Simulation summary

When cubic Sc6Rh7Al16 (space group Fm-3m, no. 225) is calculated with DFT-r2SCAN, the Sc phonon band center is 180 cm-1, the Rh phonon band center is 144 cm-1 and the Al phonon band center is 286 cm-1. When rhombohedral MgZnSe2 (space group R3m, no. 160) is calculated with r2SCAN+rVV10, the Mg phonon band center is 264 cm-1, the Zn phonon band center is 139 cm-1 and the Se phonon band center is 148 cm-1. When MgSiO3 (space group Pbca) is calculated with DFT-r2SCAN, the Mg phonon band center is 326 cm-1, the Si phonon band center is 592 cm-1 and the O phonon band center is 526 cm-1. We ran DFT-r2SCAN on monoclinic La(SO4)Cl (space group P21/c, no. 14) and found that its La phonon band center is 120 cm-1, its S phonon band center is 687 cm-1, its Cl phonon band center is 174 cm-1 and its O phonon band center is 499 cm-1.